| Compound | Symmetry | System | Method | Lowest zone-center optical phonon frequency (negative if imaginary) [cm^-1] |
|---|---|---|---|---|
| NiZnInP | P3m1, #156 | - | PBE | 43.69 |
| ordered PbSe0.5Te0.5 | P4/mmm, #123 | uniaxial strain ε = -0.75% along [110] | PET-OMAD-S (machine-learned potential) | -34.85 |